First-principles data

Calculations on O-vacancy defect near the interface between SiO$_{2}$ and Ge(001) (0.5 Å into the amorphous SiO2 from interface 1, total charge 0, reaction: Si-Ge + H2 → Si-H + H-Ge) with RPBE (remark: one path at one site in one model; an end point may not be fully relaxed; may include a change elsewhere in the stack; more than one step, with one saddle converged; not checked against measurements) yield a reverse barrier of 1.41 eV. Calculations on H interstitial near the interface of a-Al$_{2}$O$_{3}$ and the (-201) face of β-phase Ga$_{2}$O$_{3}$ (4.2 Å into the amorphous Al2O3 from interface 2, bonded to 1 O at charge +1, bonded to 2 Al at charge -1) with HSE06 (remark: one site in one model; a metastable level; its depth differs with its charge; this method missed its lab check) yield a transition level above valence band of β-Ga2O3 (0/-1) of 3.40 eV, a transition level below conduction band of β-Ga2O3 (0/-1) of 0.79 eV, a transition level above valence band of amorphous Al2O3 (0/-1) of 2.68 eV and a transition level below conduction band of amorphous Al2O3 (0/-1) of 2.75 eV. With r²SCAN, we obtain for a Zn atom (bonded to 4 O; 2.84 Å from the defect) at an O vacancy with one H 2.5 Å away (charge -1; as H on metal; the missing O was bonded to 1 In and 3 Zn; the metals nearest to the vacant site are Zn at 1.5 Å, Zn at 1.7 Å, In at 2.1 Å, Zn at 2.1 Å and Zn at 3.1 Å) in amorphous In-Zn-O with In:Zn = 1:3 (remark: not checked against measurements; a learned potential made the glass; it may ionize in a larger cell; metals trap two of the electrons, and in HSE06 such forms are almost never as stable as charge +1; without the cell's charged background, about 0.2 eV higher per unit of positive charge; with the core hole its sign may differ) an initial-state Zn 1s binding-energy shift (relative to its element's mean in the defect-free film) of 0.22 eV and an initial-state Zn 1s binding-energy shift (relative to the same atom without the defect) of 0.02 eV. Calculations on a Ga atom (bonded to 4 O; to 5 O without the defect; 2.37 Å from the defect) at an O vacancy holding one H (charge +1; as H on metal; the missing O was bonded to 2 In and 2 Ga; nearest metals Ga at 1.9 Å, Ga at 2.4 Å, In at 2.4 Å, In at 2.8 Å and In at 3.4 Å) in amorphous oxide with a metal composition of In:Ga:Zn = 2:3:1 with HSE06 on r²SCAN geometries (remark: such values missed their lab check; a learned potential made the glass) yield a quadrupole coupling C_Q of ⁷¹Ga of 15.5 MHz.